At the ωB97M-V//ωB97X-D3(BJ) level, the gas-phase dissociative ionization e⁻ + SnMe2F2 → SnMeF2 + CH3⁺ + 2 e⁻ (remark: not checked against measurements) shows a thermodynamic threshold energy at 0 K of 12.69 eV.
According to B2GP-PLYP-D3(BJ)//ωB97X-D3(BJ), gas-phase V(SH)2⁺ production via e⁻ + V(SH)3 → V(SH)2⁺ + SH + 2e⁻ (remark: not checked against measurements; spin-contaminated) has a thermodynamic threshold energy at 0 K of 10.94 eV.